[HSE06 on r2SCAN geometries] amorphous Ga-Zn-O with Ga:Zn = 2:1, O atom (bonded to 3 Ga; 3.07 Å from the defect) at an O vacancy (charge +2; the missing O was bonded to 2 Ga and 1 Zn; nearest metals Zn at 2.6 Å, Zn at 3.0 Å, Ga at 3.1 Å, Ga at 3.2 Å and Ga at 3.6 Å) (remark: such values missed their lab check; a learned potential made the glass): C_Q(¹⁷O) = 6.24 MHz
[DFT-r2SCAN] amorphous indium gallium zinc oxide with an atomic ratio of In:Ga:Zn = 1:2:1, O atom (bonded to 2 In and 1 Zn at 1.91 to 2.09 Å), quenched, defect-free, sample ID 5 (remark: such values missed their lab check; a learned potential made the glass): C_Q(¹⁷O) = 4.61 MHz, electric field gradient asymmetry parameter = 0.26
[DFT-r2SCAN] amorphous indium gallium zinc oxide with an atomic ratio of In:Ga:Zn = 1:1:4, O atom (bonded to 1 Ga and 3 Zn; 2.92 Å from the defect) at interstitial H (charge -1; as H on metal; nearest metals Zn at 1.6 Å, Ga at 2.2 Å, Ga at 2.6 Å, Ga at 3.0 Å and Zn at 3.1 Å) (remark: such values missed their lab check; a learned potential made the glass; usually not the lowest form at this charge; includes a lasting rearrangement of the glass): C_Q(¹⁷O) = 2.34 MHz, electric field gradient asymmetry parameter = 0.69
[DFT-r2SCAN] amorphous indium gallium zinc oxide with an atomic ratio of In:Ga:Zn = 2:1:3, O atom (bonded to 2 In, 1 Ga and 1 Zn; 3.64 Å from the defect) at interstitial H (charge +1; as a hydroxyl; nearest metals Zn at 2.6 Å, Ga at 2.8 Å, In at 2.8 Å, In at 2.8 Å and Ga at 2.9 Å) (remark: such values missed their lab check; a learned potential made the glass; includes a lasting rearrangement of the glass): C_Q(¹⁷O) = 4.11 MHz, electric field gradient asymmetry parameter = 0.28
[LAK on r2SCAN geometries] non-crystalline In₂O₃, O atom (bonded to 3 In; 2.96 Å from the defect) at two interstitial H from a split H2 (charge 0; as one H on metal and a hydroxyl; the metals nearest to either H are In at 1.9 Å, In at 2.1 Å, In at 2.6 Å, In at 2.6 Å and In at 3.1 Å) (remark: such values missed their lab check; a learned potential made the glass; includes a lasting rearrangement of the glass; the sign means little, as η is near 1): C_Q(¹⁷O) = -4.33 MHz
[DFT-r2SCAN] amorphous indium gallium zinc oxide with an atomic ratio of In:Ga:Zn = 3:1:1, O atom (bonded to 3 In and 1 Ga; to 3 In without the defect; 3.43 Å from the defect) at interstitial H (charge -1; as a hydroxyl; nearest metals Zn at 2.4 Å, Zn at 2.7 Å, In at 2.7 Å, In at 2.9 Å and In at 2.9 Å) (remark: such values missed their lab check; a learned potential made the glass; metals trap two of the electrons, and in HSE06 such forms are almost never as stable as charge +1; includes a lasting rearrangement of the glass): C_Q(¹⁷O) = 2.93 MHz, electric field gradient asymmetry parameter = 0.53
[LAK on r2SCAN geometries] amorphous Ga2O3, O atom (bonded to 3 Ga; 3.36 Å from the defect) at an O vacancy (charge +2; the missing O was bonded to 3 Ga; nearest metals Ga at 1.6 Å, Ga at 2.0 Å, Ga at 2.1 Å, Ga at 3.6 Å and Ga at 3.6 Å) (remark: such values missed their lab check; a learned potential made the glass; includes a lasting rearrangement of the glass): C_Q(¹⁷O) = 6.08 MHz
[LAK on r2SCAN geometries] amorphous In-Ga oxide (In:Ga = 1:1), O atom (bonded to 1 In and 2 Ga; 3.26 Å from the defect) at an O vacancy (charge +2; the missing O was bonded to 1 In and 2 Ga; nearest metals In at 2.4 Å, Ga at 2.9 Å, In at 3.3 Å, Ga at 3.4 Å and Ga at 3.5 Å) (remark: such values missed their lab check; a learned potential made the glass; includes a lasting rearrangement of the glass): C_Q(¹⁷O) = 4.34 MHz
[HSE06 on r2SCAN geometries] amorphous indium gallium zinc oxide with an atomic ratio of In:Ga:Zn = 2:3:1, O atom (bonded to 2 In and 1 Ga; 2.90 Å from the defect) at interstitial H (charge +1; as a hydroxyl; nearest metals Ga at 2.3 Å, In at 2.6 Å, In at 2.7 Å, In at 2.9 Å and In at 2.9 Å) (remark: such values missed their lab check; a learned potential made the glass): C_Q(¹⁷O) = 5.32 MHz
[HSE06 on r2SCAN geometries] amorphous InGaZnO4 (cooled at 270 K/ps), O atom (bonded to 2 In, 1 Ga and 1 Zn; to 2 In and 1 Ga without the defect; 3.02 Å from the defect) at an O vacancy with one H 3.6 Å away (charge -1; as H on metal; the missing O was bonded to 2 In and 1 Ga; the metals nearest to the vacant site are Zn at 1.5 Å, In at 1.9 Å, Zn at 2.1 Å, Zn at 2.6 Å and Ga at 3.0 Å) (remark: such values missed their lab check; a learned potential made the glass; metals trap two of the electrons, and in HSE06 such forms are almost never as stable as charge +1; includes a lasting rearrangement of the glass): C_Q(¹⁷O) = -1.86 MHz
[HSE06 on r2SCAN geometries] amorphous In-Zn-O with In:Zn = 2:1, O atom (neighbours Zn at 1.96 Å (which has 4 O), Zn at 2.01 Å (4 O), Zn at 2.09 Å (3 O), In at 2.11 Å (5 O); 2.73 Å from the defect) at an O vacancy holding one H (charge -1; as H on metal; the missing O was bonded to 2 In and 2 Zn; nearest metals Zn at 1.8 Å, In at 1.8 Å, Zn at 2.3 Å, In at 2.3 Å and Zn at 3.3 Å) (remark: such values missed their lab check; a learned potential made the glass; the structure isn't a minimum in HSE06; it may ionize in a larger cell; metals trap two of the electrons, and in HSE06 such forms are almost never as stable as charge +1): C_Q(¹⁷O) = 1.35 MHz, electric field gradient asymmetry parameter = 0.41
[HSE06 on r2SCAN geometries] amorphous In-Ga-Zn oxide (In:Ga:Zn = 1:3:6), O atom (bonded to 1 In, 1 Ga and 1 Zn; 3.78 Å from the defect) at an O vacancy holding one H (charge +1; as H on metal; the missing O was bonded to 3 In and 1 Zn; nearest metals In at 2.2 Å, In at 2.5 Å, Zn at 2.5 Å, In at 2.5 Å and In at 3.0 Å) (remark: such values missed their lab check; a learned potential made the glass): C_Q(¹⁷O) = 4.77 MHz